Computed values

We ran vdW-DF-cx on C15 NbCr2 and found that its density of states within about 0.4 eV of the Fermi level is 1.158 states/eV per atom.
When ScNi2Al2 (space group P4/nmm) is calculated with HISS, the density of states within about 0.4 eV of the Fermi level is 0.433 states/eV per atom.
We ran BLYP on Hf3ZrTa2W2Si4 (space group Pm) and found that its density of states within about 0.4 eV of the Fermi level is 0.293 states/eV per atom.
We ran r²SCAN on a Sb substitutional on Se (site 3 of 7) in trigonal ordered ZrPtS0.5Se3.5 (space group P3m1) (substituted fraction x = 1/21) and found that its density of states within about 0.4 eV of the Fermi level is 0.206 states/eV per atom.